Computed values

crystal & symmetry & functional & result \\
\hline
monoclinic Sc(ClO$_{4}$)$_{2}$(OH)·H$_{2}$O & P2$_{1}$/c, no. 14 & r²SCAN+rVV10 & O 2p orbital occupancy per atom 4.7; band center ε_2p − E$_{VBM}$ of occupied O states -2.86 eV \\
orthorhombic TiBiSb & Ima2, no. 46 & DFT (r2SCAN) & V$_{zz}$(Ti) -2.70 ×10²¹ V/m²; η$_{Q}$(Ti) 0.02; magnitude of the Ti quadrupole coupling constant 16.2 MHz; Ti NQR frequency ν$_{NQR}$ (highest line) 3.46 MHz; V$_{zz}$(Bi) -52.1 ×10²¹ V/m²; η$_{Q}$(Bi) 0.25 \\